Simulation summary

At the HISS level, the (10-10) surface of Pt2Ag (space group P-3m1) (11.9 Å film) (remark: doubtful: it includes the strain energy of another functional's geometry) shows a surface energy γ of 1.64 J m-2.

At the HSE06 hybrid DFT level, a tetragonal Nb5W3(110) slab (space group P4/mmm) (thickness t = 6.8 Å) (remark: doubtful: it includes the strain energy of another functional's geometry) shows a surface energy γ of 2.89 J m-2.

According to PET-OMat-S (machine-learned potential), a monoclinic FePdNi4(100) slab (space group C2/m) (thickness t = 7.5 Å) has a surface energy γ of 2.25 J m-2.

According to HSE06 hybrid DFT, the (110) surface of Ni3InAl2 (space group P4/mmm) (6.2 Å film) (remark: doubtful: it includes the strain energy of another functional's geometry) has a surface energy γ of 1.50 J m-2.

According to MACE-MPA-0 (machine-learned potential), a monoclinic Co3PdNi6(010) slab (space group P2_1/m) (thickness t = 3.5 Å) has a surface energy γ of 2.13 J m-2.

At the HSEsol level, a tetragonal Sc3Zn2Ga(110) slab (space group P4/mmm) (thickness t = 7.0 Å) (remark: doubtful: it includes the strain energy of another functional's geometry) shows a surface energy γ of 1.52 J m-2.

At the r2SCAN+SOC level, a tetragonal HfAgGe2(100) slab (space group P4/nmm) (thickness t = 5.8 Å) (remark: doubtful: it includes the strain energy of another functional's geometry) shows a surface energy γ of 1.57 J m-2.

At the r2SCAN meta-GGA level, a triclinic Ta3W2Mo2(100) slab (space group P-1) (thickness t = 8.1 Å) shows a surface energy γ of 3.27 J m-2.

At the HSE03 level, the (100) surface of RuCo2CuAl4 (space group I4/mmm) (3.9 Å film) (remark: doubtful: it includes the strain energy of another functional's geometry) shows a surface energy γ of 1.54 J m-2.

At the r2SCAN meta-GGA level, the (10-10) surface of HfZr2Co3 (space group P-3m1) (7.7 Å film) (remark: doubtful) shows a surface energy γ of 2.30 J m-2.

At the PET-OMat-S (machine-learned potential) level, a wurtzite-derived beryllium silicon nitride(010) slab (thickness t = 8.6 Å) shows a surface energy γ of 2.38 J m-2.

According to DFT (PBEsol), an orthorhombic CsCNSe(010) slab (space group Pnma) (thickness t = 15.9 Å) has a surface energy γ of 0.09 J m-2.

At the DFT-LDA level, a rhombohedral InGa4N2As3(11-20) slab (space group R3m) (thickness t = 5.6 Å) (remark: doubtful: it includes the strain energy of another functional's geometry) shows a surface energy γ of 0.55 J m-2.

According to r2SCAN meta-GGA, a hexagonal Sc4SnBiN2(11-20) slab (space group P-6m2) (thickness t = 6.6 Å) has a surface energy γ of 1.22 J m-2.

According to DFT (PBEsol), the (100) surface of MoPt3 (space group I4/mmm) (7.7 Å film) has a surface energy γ of 2.65 J m-2.

At the r2SCAN meta-GGA level, a monoclinic Y2IrNi(100) slab (space group P2_1/m) (thickness t = 5.2 Å) shows a surface energy γ of 0.99 J m-2.

At the DFT-LDA level, a B20 chromium monogermanide(001) slab (space group P2_13) (thickness t = 9.4 Å) (remark: doubtful: it includes the strain energy of another functional's geometry) shows a surface energy γ of 1.90 J m-2.

At the PET-MAD-S 1.6 (machine-learned potential) level, a tetragonal LaYBi(100) slab (space group P4/nmm) (thickness t = 9.2 Å) shows a surface energy γ of 0.97 J m-2.

At the optB88-vdW level, a delta-Pd2Al3(11-20) slab (space group P-3m1) (thickness t = 8.4 Å) (remark: doubtful: it includes the strain energy of another functional's geometry) shows a surface energy γ of 1.43 J m-2.

According to optPBE-vdW, a tetragonal ZrNbMn2(110) slab (space group P4/mmm) (thickness t = 4.3 Å) (remark: doubtful: it includes the strain energy of another functional's geometry) has a surface energy γ of 2.09 J m-2.

According to r2SCAN meta-GGA, a full-Heusler HfNi2Sn(110) slab (space group Fm-3m) (thickness t = 4.4 Å) has a surface energy γ of 1.59 J m-2.

At the SevenNet-0+D3(BJ) (machine-learned potential) level, a monoclinic YCuSTe(010) slab (space group P2_1/c) (thickness t = 11.0 Å) shows a surface energy γ of 0.92 J m-2.

According to PET-OMat-S (machine-learned potential), the (111) surface of Ni6Zn2N (space group Fm-3m) (8.3 Å film) has a surface energy γ of 1.67 J m-2.

According to r2SCAN meta-GGA, the (100) surface of YRhAu2 (space group I-4m2) (12.5 Å film) has a surface energy γ of 1.41 J m-2.

At the SevenNet-l3i5 (machine-learned potential) level, an orthorhombic Mn3Ga2Al(100) slab (space group Cmmm) (thickness t = 7.6 Å) shows a surface energy γ of 1.23 J m-2.

According to optB88-vdW, the (110) surface of TiNb2Cu (space group P4mm) (6.9 Å film) (remark: doubtful: it includes the strain energy of another functional's geometry) has a surface energy γ of 2.20 J m-2.

At the HSE06 hybrid DFT level, a monoclinic V2IrTe6(010) slab (space group C2/m) (thickness t = 7.9 Å) (remark: doubtful: it includes the strain energy of another functional's geometry) shows a surface energy γ of 0.78 J m-2.

At the PET-OMAD-S (machine-learned potential) level, a monoclinic Au2GaTe3(010) slab (space group Cc) (thickness t = 6.6 Å) shows a surface energy γ of 0.26 J m-2.

According to DFT-LDA, the (100) surface of Ti4MoIr3 (space group I4/mmm) (8.8 Å film) (remark: doubtful: it includes the strain energy of another functional's geometry) has a surface energy γ of 2.86 J m-2.

According to HSE06 hybrid DFT, the (010) face of orthorhombic Cu2SnS3 (dicopper tin trisulfide) (space group Fdd2) (thickness t = 11.4 Å) (remark: doubtful: it includes the strain energy of another functional's geometry) has a surface energy γ of 0.43 J m-2.

According to r2SCAN+SOC, the (11-20) surface of BaMgPdAl (space group R3m) (4.5 Å film) has a surface energy γ of 0.77 J m-2.

At the MACE-MPA-0 (machine-learned potential) level, a cubic MgScGa(110) slab (space group F-43m) (thickness t = 6.8 Å) shows a surface energy γ of 1.00 J m-2.